{"formula": "parallel-oriented BN bilayer during a lateral shift of its top layer from Ab Bc to Ab Ca stacking", "case": "biaxially strained by -4%, stacking written from the bottom layer up, anion sites capitalized", "xc": "rev-vdW-DF2", "remark": "not checked against measurements; this method probably binds layers somewhat too strongly", "interlayer binding energy Eb [meV/Å^2]": 21.04, "sliding energy barrier [meV per unit cell]": 3.52, "area-normalized sliding barrier [meV/Å^2]": 0.700}
{"formula": "amorphous InGaO_x (In/Ga = 1/5)", "case": "Ga atom (bonded to 5 O; 3.55 Å from the defect) at an O vacancy holding one H (charge -1; as H on metal; the missing O was bonded to 3 Ga; nearest metals Ga at 1.4 Å, Ga at 1.9 Å, Ga at 2.0 Å, Ga at 3.2 Å and Ga at 3.5 Å)", "xc": "HSE06 on r2SCAN geometries", "remark": "such values missed their lab check; a learned potential made the glass; metals trap two of the electrons, and in HSE06 such forms are almost never as stable as charge +1", "⁷¹Ga quadrupolar coupling constant C_Q [MHz]": -23.2}
{"formula": "Ge dangling bond (backed by three O) with P in place of the Ge near the interface of GeO2 on Ge(001)", "case": "3.6 Å from interface 2 on the amorphous GeO2 side", "xc": "HSE06 hybrid DFT", "remark": "one site in one model; one charge is only metastable; this method missed its lab check", "E(+1/0) − EV, with EV of Ge [eV]": -0.80}
{"formula": "α-cristobalite SiO2(101) surface with 4.9 single silanol groups/nm²", "case": "reaction O-SiH2(NHtBu)* + NH3 → O-SiH(NH2)(NHtBu)* + H2 (co-reactant's ligand exchange; following O-H* + SiH2(NHtBu)2 → O-SiH2(NHtBu)* + tBuNH2; the grafted Si is bonded to one O of the surface), cell area 1.63 nm²", "xc": "transition-state theory on r2SCAN+rVV10", "remark": "this method missed its lab check on barriers; a higher saddle may lie on the way", "base-10 logarithm of the forward reaction rate constant (s⁻¹) from the adsorbed complex at 300 °C": -1.4, "base-10 logarithm of the forward reaction rate constant (s⁻¹) from the adsorbed complex at 400 °C": 0.4}
{"formula": "Ge (germanium)", "case": "defect pair of substitutional gallium and substitutional sulfur (Ga_Ge–S_Ge), overall spin moment 0 μB when the defect charge is +1, 1 μB when it is 0", "xc": "HISS", "remark": "this method missed its lab check", "(0/+1) level relative to the valence band maximum [eV]": 0.82, "(0/+1) level's depth below the conduction band minimum [eV]": 0.24}
{"formula": "cubic boron arsenide", "sg": "F-43m", "case": "antimony-for-boron substitution (Sb_B), overall spin moment 0 μB when the defect charge is +2, 1 μB when it is +1", "xc": "DD-r2SCAN", "(+1/+2) level relative to the valence band maximum [eV]": 0.99, "(+1/+2) level's depth below the conduction band minimum [eV]": 0.89}
{"formula": "Ir(111) surface with a 1/4 ML (2×2) oxygen overlayer in fcc hollow sites", "case": "surface Ir atom (bonded to 9 Ir, and to Cl of the adsorbate; 1.2 Å below the adsorbate-free surface's top heavy atom; one of 3 alike) beside reacted WOCl4 (split into Cl3OW (on Ir and O) and Cl (on Ir)), coverage 0.98 × 10¹⁴ cm⁻²", "xc": "r2SCAN ΔSCF on r2SCAN+rVV10 geometries", "remark": "its lab check passed, but had no case like this; other products may be lower", "Ir 4f7/2 core-level binding energy relative to EF (calibrated against one experimental peak) [eV]": 60.55, "Ir 4f7/2 relative binding energy (substrate line set to zero) [eV]": -0.26, "Ir 4f7/2 CLS in the initial-state approximation, relative to the substrate peak [eV]": -0.29, "final-state term of ΔEB(Ir 4f7/2) relative to the substrate peak [eV]": 0.03}
{"formula": "initially bare α-Al2O3(0001), after replacing 7.3 O per nm² by S", "case": "1.37 nm² supercell", "xc": "HSE06//r2SCAN+rVV10", "remark": "a rebuilt layer, which a real surface needn't reach", "VBM of the upper half of the slab vs. vacuum [eV]": -6.96, "CBM of the slab's upper half vs. vacuum [eV]": -2.90}
{"formula": "In2O3 with an amorphous structure", "case": "O atom (bonded to 3 In at 2.12 to 2.17 Å), quenched structure 6, no defects", "xc": "r2SCAN meta-GGA", "remark": "such values missed their lab check; a learned potential made the glass", "C_Q(¹⁷O) [MHz]": 4.91, "quadrupolar asymmetry parameter ηQ": 0.70}
{"formula": "HfZrO4", "sg": "Pc", "case": "Ga on Hf's site next to a vacancy of O, on the O site with 2 Hf + 1 Zr neighbours at a mean 2.11 Å, net spin 0 μB at charge -1 and 1 μB at charge -2", "xc": "DD-r2SCAN", "remark": "the host also self-traps holes; such values missed their lab check", "emission FWHM at 0 K for hole capture in charge state -2 [eV]": 0.41}
{"formula": "NiSi(010) surface step SiCl3I(ad) → SiCl3(ad) + I(ad) (Ni/Si-terminated, cell edges b < a < c)", "xc": "RPBE//rev-vdW-DF2", "remark": "the reactant is unbound in this method, so this means little", "activation barrier relative to the adsorbed reactant [eV]": 0.53}
{"formula": "methanol adsorbed on clean Ru(10-10)", "case": "coverage 1.09 × 10¹⁴ cm⁻², molecular state", "xc": "rev-vdW-DF2", "shortest bond from adsorbate O to surface Ru [Å]": 2.22}
{"formula": "rutile SnO2", "sg": "P42/mnm", "case": "Zn on Sn's site next to interstitial H, charge 0, spin 1/2, about C1 symmetry, nucleus: Sn with 6 O at 2.01 to 2.15 Å, 2.15 Å from the atom with the most spin", "xc": "HSE06 hybrid DFT", "remark": "the isotropic part lacks core polarization", "smallest-magnitude ¹¹⁹Sn A-tensor principal component [MHz]": 135, "¹¹⁹Sn HFC tensor principal value (second largest in magnitude) [MHz]": 138, "largest-magnitude ¹¹⁹Sn A-tensor principal component [MHz]": 153}
{"formula": "hydroxyl-covered wurtzite-type ZnO(0001) bearing 5.6 bridge-bonded OH groups per square nanometer", "case": "Ga atom (in CH3Ga; bonded to C, and to 3 O of the surface) of the adsorbed product of the step O-H* + O-GaMe2* → (O)2GaMe* + CH4 (earlier: GaMe3 binds at O-H and loses Me as CH4), coverage 0.92 × 10¹⁴ cm⁻²", "xc": "PBEsol ΔSCF on r2SCAN+rVV10 geometries", "remark": "its lab check passed, but had no case like this; the slab has an unscreened polarization field; the slab's own field lowers the top's lines by roughly 0.2 eV against the substrate's; its calibration, in a metal, may not carry over; the product may have lower forms", "Ga 2p3/2 core ionization energy (relative to the vacuum level of the surface with no adsorbate, calibrated using one experimental peak) [eV]": 1119.85}
{"formula": "H2 adsorbed at the a-HfO2 surface with an F density of 6.7 per nm²", "case": "coverage 0.84 × 10¹⁴ cm⁻², molecular state", "xc": "r2SCAN+rVV10", "remark": "one small patch, and a learned potential made the glass; the surface is metastable, as it has a lower form", "E_def,surf [eV]": 0.02, "deformation energy of the adsorbate [eV]": 0.00, "adsorbate-surface interaction energy relative to the deformed fragments [eV]": -0.23, "nonlocal dispersion contribution to the adsorption energy [eV]": -0.05, "ΔZPVE upon adsorption [eV]": 0.11, "ω_max of the adsorbate (harmonic) [1/cm]": 4303}
{"formula": "gaseous Te(NH2)(NEt2)", "case": "name: amido(diethylamido)tellurium", "xc": "G0W0@ωB97X-D3(BJ)//ωB97X-D3(BJ)", "remark": "not checked against measurements", "electron binding energy of occupied level 2, numbered downward from the highest with degenerate levels taken together [eV]": 8.5, "electron binding energy of occupied level 3, numbered downward from the highest with degenerate levels taken together [eV]": 10.1, "electron binding energy of occupied level 4, numbered downward from the highest with degenerate levels taken together [eV]": 11.1, "electron binding energy of occupied level 5, numbered downward from the highest with degenerate levels taken together [eV]": 12.2, "electron binding energy of occupied level 6, numbered downward from the highest with degenerate levels taken together [eV]": 12.8, "electron binding energy of occupied level 7, numbered downward from the highest with degenerate levels taken together [eV]": 13.1}